## amorphous In-Ga-Zn oxide (In:Ga:Zn = 1:4:1), O atom (bonded to 3 Ga; 1.55 Å from the defect) at interstitial H (charge -1; as a hydroxyl; nearest metals Ga at 2.5 Å, Zn at 2.5 Å, Ga at 2.5 Å, Ga at 2.5 Å and Ga at 2.7 Å)
r²SCAN results
remark: such values missed their lab check; a learned potential made the glass; metals trap two of the electrons, and in HSE06 such forms are almost never as stable as charge +1; includes a lasting rearrangement of the glass
¹⁷O quadrupolar coupling constant C_Q: 4.50 MHz
electric-field-gradient (EFG) asymmetry η: 0.17

## amorphous ternary oxide containing gallium and zinc in a mole ratio of 5 to 1, O atom (bonded to 3 Ga; 2.68 Å from the defect) at an O vacancy (charge 0; the missing O was bonded to 3 Ga; nearest metals Ga at 1.3 Å, Ga at 1.4 Å, Ga at 3.0 Å, Ga at 3.2 Å and Ga at 3.5 Å)
HSE06 on r²SCAN geometries results
remark: such values missed their lab check; a learned potential made the glass; includes a lasting rearrangement of the glass
¹⁷O quadrupolar coupling constant C_Q: 6.32 MHz

## amorphous ternary oxide containing indium and gallium in a mole ratio of 1 to 5, O atom (bonded to 3 Ga; 2.50 Å from the defect) at an O vacancy holding two H (charge +2; as one H on metal and a hydroxyl; the missing O was bonded to 3 Ga; nearest metals Ga at 1.8 Å, Ga at 2.1 Å, Ga at 2.1 Å, Ga at 3.1 Å and Ga at 3.6 Å)
LAK on r²SCAN geometries results
remark: such values missed their lab check; a learned potential made the glass
¹⁷O quadrupolar coupling constant C_Q: 4.92 MHz